First-principles data

MgAg2In (Fm-3m) by r²SCAN → bulk modulus K 81 GPa
rhombohedral Y4AgHg2Ga (R-3m, #166) by MACE-MPA-0 (machine-learned potential) → bulk modulus K 62 GPa